{"compound": "isolated slab with 6 metal-atom layers built from bulk ferroelectric Pca21 Hf₀.₅Zr₀.₅O₂ in the (100) orientation", "system": "P along c, Hf and Zr in alternate planes, 1×2 periodicity, bare slab, doping 2 Lu_Hf and 1 V_O per 51 Å², dopant sites in the second cation plane from the face with the lower vacuum level before doping", "method": "r2SCAN+rVV10", "remark": "not checked against measurements; the doped film is only metastable", "mean change on doping in the bond vectors of cation layer 1 (counted from the face with the higher vacuum level before doping) [Å]": 0.01, "mean change on doping in the bond vectors of cation layer 2 (counted from the face with the higher vacuum level before doping) [Å]": 0.01, "mean change on doping in the bond vectors of cation layer 3 (counted from the face with the higher vacuum level before doping) [Å]": 0.03, "mean change on doping in the bond vectors of cation layer 4 (counted from the face with the higher vacuum level before doping) [Å]": 0.12, "mean change on doping in the bond vectors of cation layer 5 (counted from the face with the higher vacuum level before doping) [Å]": 0.37, "mean change on doping in the bond vectors of cation layer 6 (counted from the face with the higher vacuum level before doping) [Å]": 0.65}
{"compound": "product complex of the gas-phase protolysis MoHCp(CO)3 + HCl → MoHCl(CO)3 + CpH", "system": "singlet spin state", "method": "PW6B95-D3(BJ)//ωB97X-D3(BJ)", "remark": "not checked against measurements", "enthalpy at 298 K relative to the separated reactants [kJ/mol]": 59.9}
{"compound": "[Ru(H₂PO₄)(OH)₃(H₂O)₂] in aqueous solution", "system": "octahedral, triplet, ligand bound by 1 phosphoryl O, protonated at phosphoryl O ×2; ligand, in any protonation state: phosphate", "method": "B3LYP-D4/C-PCM with no outer waters", "highest harmonic wavenumber [cm-1]": 3795}
{"compound": "amorphous ternary oxide containing gallium and zinc in a mole ratio of 1 to 2", "system": "O atom (neighbours Zn at 1.83 Å (which has 3 O), Zn at 1.90 Å (4 O), Zn at 1.98 Å (4 O); 2.98 Å from the defect) at an O vacancy (charge +2; the missing O was bonded to 4 Zn; nearest metals Zn at 1.9 Å, Zn at 2.1 Å, Zn at 2.4 Å, Zn at 3.0 Å and Zn at 3.3 Å), 1 eV broadening, energies calibrated against the measured ZnO peak", "method": "r2SCAN with a full core hole", "remark": "not checked against measurements; a learned potential made the glass", "peak cross-section of the O K-edge absorption (1st of 4 peaks) [Mb]": 0.97, "peak cross-section of the O K-edge absorption (2nd of 4 peaks) [Mb]": 0.79, "peak cross-section of the O K-edge absorption (3rd of 4 peaks) [Mb]": 0.61, "peak cross-section of the O K-edge absorption (4th of 4 peaks) [Mb]": 0.45}